Computed values

[r²SCAN] indium phosphide, nearest-neighbor V_P–Mg_In pair, in the q = 0 charge state (remark: such values missed their lab check, which had only other elements; one k-point can split like atoms by about 0.3 eV): ΔE_B(In 3d) relative to the perfect crystal (initial state, mean of 2 atoms 2.9 Å from the defect centre) = 0.45 eV, initial-state P 2p core-level binding-energy shift relative to the perfect crystal (single atom 3.1 Å from the defect center, lower value of the 2 inequivalent sites at that distance) = -0.44 eV, P 2p BE(defective) − BE(pristine), initial state only, 2-atom mean for the higher-valued of 2 kinds of site at 3.1 Å from the defect centre = -0.38 eV, initial-state In 3d BE shift vs. pristine bulk (one atom, 3.6 Å from defect center) = 0.74 eV, ΔE_B(P 2p) relative to the perfect crystal (initial state, mean of 2 atoms 4.2 Å from the defect centre) = 0.09 eV, ΔE_B(P 2p) relative to the perfect crystal (initial state, mean of 2 atoms 4.3 Å from the defect centre) = -0.08 eV